Calculated properties

Calculations on the (010) surface of TiTaO4 in P2/c (5.6 Å film) with DFT-r2SCAN yield a surface energy σ of 1.0 J m-2. With DFT-r2SCAN, we obtain for neutral Va_Au in CuAuY₂Si₂ in P-6m2, No. 187 (24-atom cell) a density of states within about 0.4 eV of the Fermi energy of 0.378 states/eV per atom.